Simulation summary

Ba2ZrPbO6 (P4/mmm), -1% biaxial strain in the (110) plane by GGA-PBE → calculated band gap 1.4 eV
Al1 O2 Sb1 Se2 (#65) by PW91 → calculated band gap 0.0 eV
Mo1 Ta2 (#164), cell parameters taken from NbTa2 by r²SCAN → calculated band gap 0.0 eV
Cd1 Pb1 Te2 (#166), -0.75% (0001) biaxial strain by LDA → calculated band gap 0.0 eV
O4 Ti1 V1 (#65), +4.5% strain along [001], no Poisson relaxation by optB88-vdW → calculated band gap 0.0 eV
Nb2AsP (Pc), -1% uniaxial strain along [100] by GGA-PBE → calculated band gap 0.0 eV
hafnium tetrachloride (#13) by LDA → calculated band gap 3.8 eV
potassium hexabromoselenate (#225), uniaxially strained by +2% along [111] by PBE+D3 → calculated band gap 1.6 eV
Al3 Ga2 N7 Sc2 (#8), -3.6% biaxial (001) strain at constant perpendicular cell length by GLLB-SC → calculated band gap 4.0 eV
β-silicon carbide by GGA-PBE → calculated band gap 1.4 eV [measured: band gap = 2.39 eV (3C)]
ordered Sn0.125Ge0.125Si0.75 (#8) by GGA-PBE → calculated band gap 0.3 eV
cubic cadmium(II) sulfide (#216) by HSE06@PBE → calculated band gap 2.0 eV [measured: band gap = 2.4 eV (sphalerite)]